{"formula": "a free-standing (101) film of 8 cation layers cut from polar orthorhombic (Pca21) Hf0.5Zr0.5O2", "case": "polar axis c, Hf and Zr in alternate planes, with 1 × (O replaced by 2 F) on each face per 37 Å² cell", "xc": "r2SCAN+rVV10", "remark": "not checked against measurements; it may have no barrier to the lower form; only metastable", "interlayer spacing between cation layers 1 and 2 (numbered from the positively polarized surface) [Å]": 1.531, "interlayer spacing between cation layers 2 and 3 (numbered from the positively polarized surface) [Å]": 1.929, "interlayer spacing between cation layers 3 and 4 (numbered from the positively polarized surface) [Å]": 1.794, "interlayer spacing between cation layers 4 and 5 (numbered from the positively polarized surface) [Å]": 1.860, "interlayer spacing between cation layers 5 and 6 (numbered from the positively polarized surface) [Å]": 1.818, "interlayer spacing between cation layers 6 and 7 (numbered from the positively polarized surface) [Å]": 1.923}
{"formula": "freestanding anatase (I41/amd) TiO₂ (001) slab with 6 cation layers", "case": "ε_∥ = +2% (biaxial), no surface passivation", "xc": "r2SCAN+rVV10", "remark": "not checked against measurements", "interlayer spacing between cation layers 1 and 2 (numbered from the surface, averaged over both faces) [Å]": 2.251, "interlayer spacing between cation layers 2 and 3 (numbered from the surface, averaged over both faces) [Å]": 2.331, "interlayer spacing between cation layers 3 and 4 (numbered from the surface, averaged over both faces) [Å]": 2.319}
{"formula": "a free-standing (110) film of 16 cation layers cut from monoclinic (P21/c) ZrO2", "case": "bare", "xc": "r2SCAN+rVV10", "remark": "not checked against measurements", "interlayer spacing between cation layers 1 and 2 (numbered from the surface, averaged over both faces) [Å]": 1.272, "interlayer spacing between cation layers 2 and 3 (numbered from the surface, averaged over both faces) [Å]": 2.271, "interlayer spacing between cation layers 3 and 4 (numbered from the surface, averaged over both faces) [Å]": 1.454, "interlayer spacing between cation layers 4 and 5 (numbered from the surface, averaged over both faces) [Å]": 2.155, "interlayer spacing between cation layers 5 and 6 (numbered from the surface, averaged over both faces) [Å]": 1.503, "interlayer spacing between cation layers 6 and 7 (numbered from the surface, averaged over both faces) [Å]": 2.128}
{"formula": "a free-standing (11-20) film of 3 cation layers cut from wurtzite (P63mc) GaN", "case": "bare", "xc": "r2SCAN+rVV10", "remark": "not checked against measurements", "interlayer spacing between cation layers 1 and 2 (numbered from the surface, averaged over both faces) [Å]": 1.432}